Simulation summary

When a single Nb_Ir defect on a site 4.6 Å under the stepped (211) surface of Ir is calculated with rev-vdW-DF2, the perpendicular height of niobium measured from the outermost atoms of the clean surface is -4.58 angstrom, the Nb displacement from the ideal lattice site is 0.02 angstrom, the minimum Nb–Ir interatomic distance is 2.72 angstrom, the Bader charge on Nb is 1.47 e and the maximal displacement magnitude among host atoms is 0.05 angstrom.
We ran DD-PBE0 on HSE06 geometries on a nitrogen–zinc defect pair (NO–ZnIn) in cubic In2O3 (charge -1, spin 1/2, on the In site with 6 O at a mean 2.19 Å, about C1 symmetry, nucleus: In with 5 O at 2.15 to 2.28 Å and 1 N at 2.16 Å, 2.16 Å from the atom with the most spin) (remark: the isotropic part lacks core polarization) and found that its Fermi contact hyperfine parameter a of ¹¹⁵In is -188 MHz and its anisotropic ¹¹⁵In hyperfine interaction constant b (A∥ = a + 2b) is -3.68 MHz.
We ran r2SCAN on a vacancy–hydrogen defect pair (V_N–H_i) in beta-Si3N4 (N site with Si coordination number 3 and average bond distance 1.74 Å, supercell moment 0 μB for charge -2, 1 μB for charge -3) (remark: such barriers missed their lab check, and real ones can be far lower) and found that its classical thermal barrier for electron capture from the 1D configuration-coordinate model, starting charge state -2 is 0.24 eV and its ΔE_b for e⁻ capture (Marcus), initial charge state -2 is 0.23 eV.
We ran HISS on Zn_Hf point defect close to the interface of amorphous HfO2 on amorphous InGaZn4O7 (7-coordinated site (all O) in amorphous HfO2, 1.0 Å away from interface 2) (remark: one site in one model; involves a charge at which the stack's own anions bond to each other; not converged with the cell's size; the same calculation in HSE06 missed its lab check) and found that its disproportionation energy U_eff for 2 D^q → D^(q+1) + D^(q−1), q = -1 is -0.98 eV.
We ran r2SCAN on an O-vacancy defect close to the Al2O3-on-GaAs(001) interface (GaAs termination: Ga) (0.1 Å into the amorphous Al2O3 from interface 2, the lower cation-terminated (001) face of GaAs against Al2O3, at a site bonded to 1 Al + 2 Ga) (remark: one site in one model; the same calculation in HSE06 missed its lab check) and found that its disproportionation energy U_eff for 2 D^q → D^(q+1) + D^(q−1), q = 0 is 1.61 eV and its disproportionation energy U_eff for 2 D^q → D^(q+1) + D^(q−1), q = -1 is 0.20 eV.
When a vacancy of F next to a vacancy of F in CaF2 (space group Fm-3m) (in its lowest form at each charge) is calculated with r2SCAN (remark: not checked against measurements), the P_min (q = 0), lowest principal value of the elastic dipole tensor P_ij (P > 0 for expansion) is 0.3 eV, the middle principal value of the elastic dipole tensor P_ij at q = 0 (positive = expands the crystal) is 1.3 eV and the largest principal value of the elastic dipole tensor in charge state 0 (positive for lattice expansion) is 2.7 eV.
We ran HSE06 on r2SCAN geometries on a Ga atom (bonded to 4 O; 3.91 Å from the defect) at interstitial H (charge +1; as a hydroxyl; nearest metals Ga at 2.2 Å, Ga at 2.5 Å, In at 2.6 Å, Ga at 2.8 Å and Ga at 3.0 Å) in a-In-Ga-O (cation ratio In:Ga = 1:5) (remark: such values missed their lab check; a learned potential made the glass) and found that its NQCC C_Q for Ga-71 is -23.1 MHz.
We ran r2SCAN on HSE06 geometries on a gallium–germanium defect pair (GaSi–GeSi) in alpha-quartz SiO2 (charge 0, spin 1/2, about C1 symmetry, nucleus: Si with 4 O at 1.60 to 1.62 Å, 3.97 Å from the atom with the most spin) (remark: HSE06, which gave the structure, may spread the hole too far; the isotropic part lacks core polarization) and found that its ²⁹Si Fermi contact term is 6.51 MHz and its ²⁹Si anisotropic hyperfine parameter b (with A∥ = a + 2b) is -0.47 MHz.
When the band of the symmetric N-C stretch of CH3 bonded to N (mixed with the bend of OH bonded to two Al; rock of CH3 bonded to N; one mode per cell) at the reacting site before the step O-H* + O-SiMe2(NMe2)* → (O)2SiMe2* + HNMe2 (earlier: SiMe2(NMe2)2 binds at O-H and loses NMe2 as HNMe2) on hydroxylated α-Al2O3(0001) slab bearing 15.3 bridging OH per square nanometer of surface (in-plane cell area of 1.4 nm²) is calculated with PBEsol (remark: not checked against measurements), the IR band intensity per simulation cell (electric field along the surface normal) is 25 km/mol.
When the short-circuited Ru/wz-AlN/Ru heterostructure with all layers (0001)-oriented (8 cation planes thick, hcp Ru strained to fit the film, abrupt single-domain model, with 1/3 H added for each outermost cation at its top interface, polarized toward the top interface, at the interface that the polarization points toward) is calculated with r2SCAN+rVV10 (remark: not checked against measurements), the d(outermost film cations–first electrode plane) is 2.53 angstrom, the rumpling of the electrode's first atomic plane is 0.03 angstrom, the areal charge density σ of the nearer electrode half from Bader analysis is -4.34 e/nm², the mean QTAIM charge of the outermost H atoms in the film is -0.32 e, the mean QTAIM charge of the outermost N atoms in the film is -2.38 e and the maximum height of the film's H atoms above its outermost cation plane is 1.57 angstrom.
When Ce on Al's site in CuAu-ordered GaAlAs2 (space group P-4m2) (an ordered alloy) is calculated with DD-RSH-CAM (remark: this charge state isn't settled), the nearest-neighbour Ce–As distance, charge state +1 is 2.81 angstrom, the Δr(Ce) from the lattice site, q = +1 is 0.79 angstrom, the nearest-neighbour Ce–As distance, charge state 0 is 2.80 angstrom and the Δr(Ce) from the lattice site, q = 0 is 0.08 angstrom.
When the aqueous oxidation of the Si-Ge bond of SiH2(OH)-GeH3 (a cluster model of SiGe) by H2O2 with NH3 (3 further explicit waters, etchant at 1 mol/L, its parts already together, multistep oxidation) is calculated with B3LYP-D4/C-PCM (remark: this method missed its lab check; ωB97M-V's barriers for Ge and SiGe are far above those from measured etch rates), the free energy difference at 25 °C between the two points that fix the ωB97M-V barrier (upper minus lower) is 43.3 kJ/mol.
We ran HSE06 on r2SCAN geometries on an In atom (bonded to 5 O at 2.08 to 2.20 Å) in amorphous In-Ga-Zn-O (In:Ga:Zn = 2:3:1) (quenched structure 4, no defects) (remark: such values missed their lab check, which had only other elements; a learned potential made the glass) and found that its ¹¹⁵In nuclear quadrupole coupling constant (C_Q) is -198 MHz.
We ran r2SCAN on migration of the sodium interstitial in Pd2Si (space group P-62m, No. 189) (remark: not checked against measurements) and found that its migration barrier E_m (∥ [001]) is 2.58 eV and its solution energy at the highest saddle point, relative to bulk Na is 3.62 eV.
We ran r2SCAN on cleavage fracture on (111) planes in CdS (space group F-43m, No. 216) (split across an interplanar gap of 2.54 Å, exposing cadmium on one face and sulfur on the opposite face) (remark: may depend on the slab's thickness) and found that its energy per unit area to pull the two halves far apart without relaxation is 2.422 J/m2.
We ran r2SCAN on Mo3Al (space group Pm-3n, No. 223) (Cr3Si-type, (001)[110] shear, other stress components relaxed) and found that its relative volume change at 21% shear strain is 1.8 %, its relative volume change at 24.5% shear strain is 2.4 %, its relative volume change at 28% shear strain is 3.1 %, its relative volume change at 31.5% shear strain is 3.9 %, its relative volume change at 35% shear strain is 4.8 % and its relative volume change at 38.5% shear strain is 5.9 %.
We ran B2GP-PLYP-D3(BJ)//ωB97X-D3(BJ) on gaseous W(CO)5(py) (name: pentacarbonyl(pyridine)tungsten) (remark: not checked against measurements) and found that its IE_v is 7.47 eV, its first adiabatic ionization energy is 7.35 eV, its VEA is 0.45 eV, its electron affinity E(optimized neutral) − E(optimized anion) is 0.77 eV and its VDE (anion) is 0.81 eV.
We ran HSE06 on a Si vacancy near the interface of SiO2 on Si0.75Ge0.25(110) strained to Si (4.7 Å into the Si0.75Ge0.25 from interface 1, at a site bonded to 1 Ge + 3 Si) (remark: one site in one model; this method missed its lab check) and found that its isotropic 29Si hyperfine parameter at the most spin-polarized atom in charge state -1 is -445.6 MHz.
We ran harmonic transition-state theory on RPBE//rev-vdW-DF2 on the reaction Al(CH3)2ClF* + RuF4* → Ru(CH3)F4* + Al(CH3)ClF* on Al/Ru-terminated RuAl(110) (remark: an adsorbate has partly split; only an estimate, as no saddle converged; further bonds break past the saddle) and found that its base-10 logarithm of the per-site forward rate constant in s⁻¹ at 200 °C and unit coverages is 4.5, its base-10 logarithm of the per-site forward rate constant in s⁻¹ at 300 °C and unit coverages is 6.1 and its base-10 logarithm of the per-site forward rate constant in s⁻¹ at 400 °C and unit coverages is 7.2.
We ran HSE06 on r2SCAN geometries on an In atom (bonded to 6 O at 2.07 to 2.42 Å) in a-In-Ga-O (cation ratio In:Ga = 2:1) (quenched structure 5, no defects) (remark: such values missed their lab check, which had only other elements; a learned potential made the glass) and found that its ¹¹⁵In nuclear quadrupole coupling constant (C_Q) is 177 MHz.
We ran HSE06 on Tc on Al's site in wurtzite AlN (space group P63mc) (charge -2, spin 2, about Cs symmetry, nucleus: Tc with 4 N at 2.13 to 2.28 Å, part of the defect and with the most spin) (remark: transition-metal guests' couplings missed their lab check; the orbital term is left out, and may be large) and found that its principal value of A(⁹⁹Tc) smallest in magnitude is -73.5 MHz, its middle-magnitude principal component of the technetium-99 hyperfine interaction is -138 MHz, its ⁹⁹Tc HFC tensor principal component (largest in magnitude) is -169 MHz and its core-polarization contribution to the ⁹⁹Tc isotropic hyperfine coupling is -55.6 MHz.
We ran r2SCAN+rVV10 on a shorted capacitor of polar (Pca21) ZrO2 (001) between Mo(110) electrodes (8 cation planes thick, bcc Mo strained to fit the film, abrupt single-domain model, polarization counted from cubic fluorite, with 1/2 O added and 1/2 H added for each outermost cation at its top interface, at the bottom electrode) (remark: this method missed its lab check; includes any change in the interface's bonding) and found that its switching-induced shift of the electron injection barrier (P away from minus toward the electrode) is 0.04 eV and its effective interfacial screening length is 0.003 angstrom.
When a selenium-for-antimony substitution (SeSb) in GaSb is calculated with DD-RSH-CAM (remark: an unsure finite-size correction; not converged with the cell's size; spin-orbit coupling matters here, and is left out; this method missed its lab check), the charge-state transition level (+1/0) referenced to the VBM is 0.93 eV and the charge-state transition level (+1/0) under the CBM is 0.09 eV. Measurements on GaSb (phase not stated) find a defect level below the conduction band of 0.07 eV (for Se, 77 K, donor, electrical measurements).
We ran r2SCAN+rVV10 on CoCp(CO)2 adsorbed on fluorinated monoclinic ZrO2(-111), with 18.0 F per nm² (molecularly adsorbed at 0.75 per nm²) (remark: the surface is metastable, as it has a lower form; a bond of the surface opens) and found that its deformation energy of the substrate is 0.41 eV, its adsorbate distortion energy is 0.06 eV, its interaction energy of the strained adsorbate and surface in the distortion/interaction analysis is -1.37 eV and its adsorption energy contribution from nonlocal vdW correlation is -0.43 eV.